First-principles data

Within HSE06 on r2SCAN geometries, a Ga atom (bonded to 4 O; to 5 O without the defect; 2.09 Å from the defect) at an O vacancy (charge +2; the missing O was bonded to 3 In and 1 Ga; nearest metals Ga at 2.1 Å, In at 2.4 Å, In at 2.4 Å, In at 2.6 Å and In at 3.1 Å) in amorphous InGaZnO<sub>4</sub> with a low mass density of 5.53 g cm⁻³ (remark: such values missed their lab check; a learned potential made the glass) is found to have a ⁷¹Ga quadrupole coupling C_Q (eQV_zz/h) of 14.9 MHz.